Compound  Space group  Theory  Result
VP3  Imm2  r²SCAN  mean net atomic charge of V from Bader analysis 1.23 e; mean net atomic charge of P from Bader analysis -0.41 e
Y2Co3NiGe4  P-4m2  r²SCAN  mean net atomic charge of Y from Bader analysis 1.75 e; mean net atomic charge of Co from Bader analysis -0.49 e; mean net atomic charge of Ni from Bader analysis -0.40 e; mean net atomic charge of Ge from Bader analysis -0.41 e